Mo2SeTe3 (No. 156), neutral vacant Te site (site 2 of 3), 24-atom host supercell
functional: rev-vdW-DF2
average outward displacement of the defect's nearest neighbors: -0.047 Å
largest displacement of a host atom: 0.069 Å